Simulation summary

Ge2SiN4 (R3m, No. 160)
functional: HSEsol
calculated energy gap: 3.17 eV

MgSc2In (C2/m, No. 12)
functional: SOGGA11
calculated energy gap: 0.00 eV

AlB3N4 (P-4m2, No. 115), (001)-plane biaxial strain: +3.6%, cell clamped out of plane
functional: DFT (PBEsol)
calculated energy gap: 3.12 eV

Ta2GaC MAX phase (P6_3/mmc, No. 194), +2.4% biaxial strain parallel to (0001)
functional: HSE06 hybrid DFT
calculated energy gap: 0.00 eV

RbK2LaBr6 (R3, No. 146)
functional: HSE06 hybrid DFT
calculated energy gap: 5.84 eV

Al2PSb (R3m), -1.5% biaxial strain in the (10-10) plane
functional: HSE06 hybrid DFT
calculated energy gap: 0.96 eV

Ti3AgN2 (P6_3/mmc, No. 194)
functional: HSE06 hybrid DFT
calculated energy gap: 0.00 eV

K4SiGeP4 (I222, No. 23), +2% [001] uniaxial strain, lateral dimensions fixed
functional: HISS
calculated energy gap: 2.12 eV

CaGaIn5 (P4/mmm, No. 123)
functional: vdW-DF
calculated energy gap: 0.00 eV

SrAg2Se2 (P-3m1)
functional: HSE06 hybrid DFT
calculated energy gap: 1.49 eV

Si2S3O (C2, No. 5), (010)-plane biaxial strain: +3%, cell clamped out of plane
functional: HSE06 hybrid DFT
calculated energy gap: 4.48 eV

Sr2RuCdO6 (C2/m, No. 12)
functional: BLYP+U
calculated energy gap: 0.00 eV